Calculated properties

formula  system  theory  remark  Arrhenius E_a of the reaction from the adsorbed state at 250 °C [eV]  log10 of the surface reaction rate constant relative to the adsorbed state, k in s⁻¹, T = 250 °C  log10 of the reactive uptake coefficient at 250 °C
amorphous SiO2 with 4.1×10¹⁴ OH/cm²  reaction Ru(C6H6)(chd) → Ru(C6H6)* + chd (Ru(C6H6)(chd) = (benzene)(1,3-cyclohexadiene)ruthenium) at a full inhibitor layer of (dimethylamino)trimethylsilane (bound by SiMe3(NMe2) + H* → SiC3H9* + C2H7N; 2.8 per nm²), 1.45 nm² cell, gas at 10 Pa  transition-state theory on rev-vdW-DF2//r2SCAN+rVV10  not checked against measurements; a higher saddle may lie on the way; from a constrained structure, not a true saddle; one patch of a glass that a learned potential made; the constraint may raise the top; the slab has a lower form; the true top may be higher; with estimated vibrations  4.62  -31.7  -45.4